Calculated properties

Formula & Space group & Theory & Remark & Energy of mixing ΔE_mix (reference states: Sr3SiCl2 and Pb3SiCl2, both in space group Immm) [meV atom⁻¹] \\
\hline
Sr2PbSiCl2 & C2/c & PET-MAD-S 1.6 (machine-learned potential) & doubtful: the cell and its end members may not have kept one structure & -198.4 \\